Simulation summary

With GFN1-xTB (tight binding), we obtain for Ga₃InN₄ (No. 8) (under biaxial strain of +1.5% in the (100) plane) an elastic strain energy of 3.553 meV per atom and a mean in-plane normal stress in the tension-positive convention of 2.660 GPa.
Calculations on AlNbRu₂ (No. 123) with SevenNet-l3i5 (machine-learned potential) yield a K0 of 253 GPa.
Calculations on FeMnO₄Pt (No. 74) with PBE+U yield a net magnetic moment μ of 0.1 μ_B/atom.
Calculations on AlIn3P4 (P-43m) (+1% uniaxial strain along [110]) with optB88-vdW yield an average electron effective mass of 0.10 m_0.
With DFT-LDA, we obtain for GeN₈Si₅ (No. 82) a softest optical mode frequency at q = 0 (negative if unstable) of 222.4 cm^-1, an ε∞ (isotropic average) of 4.813, an orientationally averaged refractive index in the long-wavelength limit of 2.194 and a refractive index difference ne − no of 0.000.
Calculations on Ca3SiS (P3m1) with rev-vdW-DF2 yield an average electron effective mass of 0.44 m_0.
With revPBE, we obtain for AsClFe (No. 31) (pressure: 5 GPa) a computed minimum vertical band gap of 0.546 eV.
Calculations on C₃Si₂ (No. 160) (under biaxial strain of +1% in the (0001) plane) with GFN1-xTB (tight binding) yield a computed VBM–CBM gap of 1.1 eV.
Calculations on Cd₃HgTe₆Zn₂ (No. 156) (pressure: 3 GPa) with Stillinger-Weber (force field) yield an average volume per atom of 30 Å³/atom.
With r2SCAN meta-GGA, we obtain for Al₆CuPt₂ (No. 164) (pressure: 6 GPa) a lattice parameter a of 4.049 Å, a c lattice constant of 10.13 Å, a ρ_calc of 7.107 g/cm³, an average nearest-neighbour interatomic distance of 2.479 Å, a minimum first-shell distance around Al of 2.446 Å and a maximum first-shell bond length around aluminum of 2.963 Å.
With BLYP, we obtain for Br₄ClCs₅ (No. 87) a computed minimum vertical band gap of 4.237 eV.
With PET-OMat-S (machine-learned potential), we obtain for rock-salt InN (in the ZrN lattice) an isotropic shear modulus μ (Hill approximation) of 110.9 GPa, a Hill-averaged Young's modulus of 283.9 GPa, a C11 of 346.1 GPa, a C12 of 149.3 GPa, a C44 of 120.2 GPa and a polycrystalline Poisson's ratio ν (Hill average) of 0.280.